When the recoil ejection of HCl from the surface of hydroxylated m-HfO2 (-111) with 2.3/nm² terminal OH and 2.3/nm² bridging OH, subsequently modified by adding HCl (6.1/nm²) (HCl kicked as a whole along the outward surface normal, no covalent bonds to the surface, Cl outermost, 1.31 nm² cell, 0 K) is calculated with r2SCAN+rVV10 on r2SCAN geometries (remark: not checked against measurements), the frozen-atom removal energy (to take neutral HCl far away with every atom frozen) is 0.52 eV.